DFT results

At the scalar-relativistic r²SCAN level, the C–Ca pair (neutral atoms, isolated) (unrestricted formalism, lowest electronic state obtained) shows an expectation value of S² (0.8 Å apart) of 0.00, an expectation value of S² (0.9 Å apart) of 0.00, an expectation value of S² (1 Å apart) of 0.00, an expectation value of S² (1.1 Å apart) of 0.00, an expectation value of S² (1.2 Å apart) of 0.00 and an expectation value of S² (1.3 Å apart) of 0.00.
According to HSE06-D3(BJ)//r²SCAN+rVV10, the etch step F2(g) → F (on a further Si and a further Si) + F (on a further Si), with the surface's Si-Si parted (the first reaction of F2 near the Si-Ge back bond of (*Ge)(*Si)(*SiH)SiH; Ge in place of one of the site's Si neighbours) on Si(100)-(2×1) passivated with one H per dimer atom (two per dimer) (in-plane supercell area: 1.18 nm2) (remark: not checked against measurements) has a reaction energy (from the separated reactants to the product) of -5.40 eV.
According to r2SCAN meta-GGA, an isolated 0.67 nm thick (111) slab of Ir in Fm-3m (3 layers of atoms, upper face decorated with ordered oxygen adatoms (7.8 nm⁻²), J ∥ [10-1], T = 300 K, decomposed by projected weight in spheres around the atoms) (remark: magnetic here, unlike the bulk, perhaps spuriously; functionals differ widely on its moments) has a share of the ballistic conductance (on the adsorbed O) of 2.2 %, a share of the ballistic conductance (layer 1 from the top) of 29.7 %, a share of the ballistic conductance (layer 2 from the top) of 32.5 % and a share of the ballistic conductance (layer 3 from the top) of 35.5 %.
According to DFT (PBEsol), an isolated Pd adatom on Mo(110) (remark: the same calculation in r2SCAN+rVV10 missed its lab check on barriers) has a hopping diffusion barrier in the easiest direction of 0.457 eV.
At the r²SCAN+rVV10 level, the removal of one surface atom as Ti(g) on bare TiN(100) (0.71 nm² cell) (remark: not checked against measurements; an upper bound) shows a removal energy (at the easiest site found, with any ligands taken from the surface) of 8.52 eV.
According to HSE06 on r²SCAN geometries, an O atom (bonded to 1 In, 1 Ga and 1 Zn; 2.45 Å from the defect) at an O vacancy holding two H (charge 0; as two H on metals; the missing O was bonded to 1 In, 1 Ga and 2 Zn; nearest metals In at 1.9 Å, Ga at 2.0 Å, Zn at 2.1 Å, Zn at 2.2 Å and Zn at 3.6 Å) in amorphous In-Ga-Zn-O (In:Ga:Zn = 2:1:1) (remark: such values missed their lab check; a learned potential made the glass) has a quadrupole coupling C_Q of ¹⁷O of 4.09 MHz.
At the rev-vdW-DF2 level, isolated Hf atom on defective free-standing ML 1H-TaS₂ (one V_S, upper S sublayer) (at the saddle point for penetration through the sheet) shows a deformation energy of the sheet of 4.91 eV.
At the PBEsol on r²SCAN+rVV10 geometries level, a N vacancy at the 180° domain wall on (10-10) in wurtzite AlN (zigzag polarity inversion boundary (IDB*), +2% biaxial strain normal to [0001], defect charge +1 e, one defect for every 93 Å² of boundary, boundary forced to advance as a plane) (remark: not checked against measurements) shows a barrier for the same area of wall without the defect of 2.288 eV.
At the DD-r²SCAN level, a substitutional tin impurity at the zinc site in sphalerite (ZnS) (M_tot = 0 μ_B at q = +2, M_tot = 1 μ_B at q = +1) (remark: such values missed their lab check) shows a vertical emission energy if radiative (electron capture at charge +2) of 1.29 eV, a vertical photoionization energy (electron release from charge +1) of 2.82 eV, a vertical emission energy if radiative (hole capture at charge +1) of 1.12 eV and a vertical photoionization energy (hole release from charge +2) of 2.65 eV.
According to PBE0-D3(BJ)//ωB97X-D3(BJ), the gas-phase dissociation IrCp(CO)(NH3) → IrCp(CO) + NH3 (remark: not checked against measurements; a ground state's spin is unsure) has a bond dissociation energy at 0 K of 1.53 eV.
According to BEEF-vdW on rev-vdW-DF2 geometries, an ordered monolayer of the thiol C12H26S (R-SH → RS* + H*, R = dodecyl, H* on a surface anion) on bare rutile TiO2(110) (remark: not checked against measurements; sensitive to the slab's thickness; a small difference, which magnifies errors; at one density or more, protons moved, so the layer isn't quite the equation's product) has a reaction energy per added molecule (on going from 2.61 to 3.49 per nm², negative if favourable) of -1.1 eV.
At the transition-state theory on rev-vdW-DF2//r²SCAN+rVV10 level, the reaction Ru(chd)(CO)3 → C9H7O3Ru* + H* (by C-H scission; Ru(chd)(CO)3 = tricarbonyl(1,3-cyclohexadiene)ruthenium) at a full inhibitor layer of acetylacetone (enol) (bound by Hacac → C5H7O2* + ½ H2; 2.5 per nm²) on clean Ru(0001) (1.57 nm² supercell, gas pressure 10 Pa) (remark: not checked against measurements; the inhibitors move aside, over an unknown barrier; with estimated vibrations) shows a log10 of the rate constant of the reaction from the adsorbed state in s⁻¹ (250 °C) of -2.5.
At the r2SCAN meta-GGA level, an O atom (bonded to 2 In and 1 Ga at 1.88 to 2.15 Å) in amorphous In-Ga-Zn-O (In:Ga:Zn = 4:1:1) (melt-quench model no. 2, without defects) (remark: such values missed their lab check; a learned potential made the glass) shows a quadrupole coupling C_Q of ¹⁷O of 4.89 MHz and a field-gradient asymmetry η of 0.54.
According to r2SCAN meta-GGA, InGaZnO₄ (space group R3m) doped with 3.1×10²¹ cm⁻³ Ti on 25% of the In sites (crystalline, Ga and Zn in distinct layers, ordered neutral dopants, lattice constants fixed at pristine r2SCAN values, SOC neglected) (remark: the same calculation in HSE06 missed its lab check; dopant states pin the Fermi level, so the carrier count is an estimate) has a Fermi level above the valence band edge of 2.711 eV and a rise of the absorption edge of 0.969 eV.
According to r2SCAN meta-GGA, an O atom (bonded to 2 In and 2 Zn; 2.50 Å from the defect) at interstitial H (charge -1; as H on metal; nearest metals Zn at 1.6 Å, Zn at 1.7 Å, In at 2.6 Å, In at 2.7 Å and In at 3.5 Å) in amorphous In-Ga-Zn-O (In:Ga:Zn = 3:1:1) (remark: such values missed their lab check; a learned potential made the glass; usually not the lowest form at this charge; includes a lasting rearrangement of the glass) has a quadrupole coupling C_Q of ¹⁷O of 2.43 MHz and a field-gradient asymmetry η of 0.80.
At the r²SCAN+rVV10 level, pseudomorphic Re on bare WC(0001), ending in W (3 monolayers) shows a work function of 4.87 eV, a shortest distance from the first layer to substrate W of 2.79 Å, a Bader charge per atom of the first layer of -0.28 e, a magnitude of the top layer's Hirshfeld spin moment per atom of 0.00 μB and a top layer's d-band centre relative to the Fermi level of -0.35 eV.
According to LAK + Boltzmann transport with a constant mean free path, WGe₂ in Pnma (r2SCAN-relaxed structure, b < a < c) (remark: not checked against measurements) has a transverse orbital magnetoresistance Δρ/ρ (averaged over three axes, with field times mean free path at 100 T nm) of 2.8 %, a transverse orbital magnetoresistance Δρ/ρ (averaged over three axes, with field times mean free path at 1000 T nm) of 90 %, a longitudinal orbital magnetoresistance Δρ/ρ (averaged over three axes, with field times mean free path at 100 T nm) of 1.0 % and a longitudinal orbital magnetoresistance Δρ/ρ (averaged over three axes, with field times mean free path at 1000 T nm) of 14 %.
At the HSE06 ΔSCF on r²SCAN+rVV10 geometries level, a C atom (bonded to 2 H, O and C) of intact adsorbed EtOH on hydroxylated m-HfO₂(-111) with terminal and bridging OH coverages of 2.3 and 2.3 nm⁻² (surface coverage 0.76 nm⁻²) (remark: not checked against measurements) shows a core-level C 1s binding-energy shift (relative to C bonded to 2 H, O and C in gaseous EtOH) of -0.80 eV.
At the binary-encounter-Bethe (BEB) theory on Hartree-Fock orbitals with an ωB97M-V threshold level, gaseous F2 (name: fluorine) shows a peak total electron-impact ionization cross section of 2.42 Å².
According to PBEsol on r²SCAN+rVV10 geometries, a wurtzite-phase Al₀.₆₇Sc₀.₃₃N (0001) layer between two grounded Zr-terminated ZrN (111) contacts (8 cation layers, ordered alloy whose minority cations form zigzag chains, rocksalt ZrN pseudomorphic to the film, single ferroelectric domain, abrupt junctions) (remark: not checked against measurements; a band edge may be pinned at the Fermi level) has an out-of-plane electric field in the film (negative if it opposes the polarization) of -2.3 MV/cm.
At the r²SCAN+rVV10 level, vacancy-compensated Gd-doped Pca2₁ HfO₂, Gd on 6.25% of cation sites and vacancies on 1.56% of O sites (σ = 0, Hf₃₀Gd₂O₆₃ SQS (one configuration), homogeneous P reversal through Pbcm, O anions traversing the metal planes) (remark: not checked against measurements) shows a switching barrier of 159.9 meV per formula unit, an energy of the reversed state relative to the start, with the dopants left in place of 3.8 meV per formula unit and a spontaneous polarization (half the charge switched along c) of 66.9 μC/cm².
At the r²SCAN+rVV10 level, a wurtzite-phase Al₀.₆₇Sc₀.₃₃N (0001) layer between two grounded Ti-terminated TiN (111) contacts (8 cation planes thick, ordered alloy with zigzag chains of the rarer cation, rock-salt TiN strained to fit the film, abrupt single-domain model, with 2/3 N added for each outermost cation at its top interface, polarized toward the top interface) (remark: the same calculation in HSE06 missed its lab check; the electrode is strained by up to 5.6%) shows an electron barrier (interface that the polarization points away from) of 0.62 eV, an electron barrier (interface that the polarization points toward) of 1.76 eV, a hole barrier (interface that the polarization points away from) of 2.72 eV and a hole barrier (interface that the polarization points toward) of 1.57 eV.
At the transition-state theory on r²SCAN+rVV10 level, the reaction PCl3 → PCl2* + Cl* on Ge(100)-(2×1), with one H on each dimer atom (1.28 nm² cell, gas at 10 Pa) (remark: this method missed its lab check on sticking probabilities; a lower path may exist; a structure isn't fully relaxed; other bonds change too; the product can fall back, so it assumes a further step that takes 1 s; the saddle may be that of another motion; with estimated vibrations) shows a log10 of the net rate per site in s⁻¹, ignoring competing reactions (150 °C) of -21.1, a log10 of the net rate per site in s⁻¹, ignoring competing reactions (250 °C) of -17.0, a log10 of the net rate per site in s⁻¹, ignoring competing reactions (350 °C) of -14.3 and a log10 of the net rate per site in s⁻¹, ignoring competing reactions (450 °C) of -13.6.
According to ωB97M-V//ωB97X-D3(BJ), the gas-phase dissociative ionization e⁻ + SnH2(NMe2)2 → SnH2(NMe2) + NMe2⁺ + 2 e⁻ (remark: not checked against measurements; a ground state's spin is unsure; the ion is taken intact, though it has a lower isomer) has a thermochemical threshold energy at 0 K of 11.28 eV.